Simulation summary

* Ag(C) Σ11 (113)/[1-10] symmetric tilt grain boundary, fcc Ag host with C at the boundary, 0.70 nm² per solute atom: DFT (r2SCAN) (remark: this method missed its lab check) E$_{seg}$ at the most stable segregation site, relative to an interstitial site in bulk Ag (negative if bound) -0.31 eV